{"formula": "D022 Ni₃V", "sg": "I4/mmm, no. 139", "xc": "PBEsol", "formation energy [eV per atom]": -0.27}
{"formula": "GePdPtSiZr", "sg": "C222, no. 21", "case": "superlattice period 1 + 1", "xc": "TPSS", "reflectance at 589 nm [%]": 51.04, "refractive index at 589 nm": 2.897, "extinction coefficient at 589 nm": 2.913, "refractive index at 193 nm": 1.896, "extinction coefficient at 193 nm": 2.060}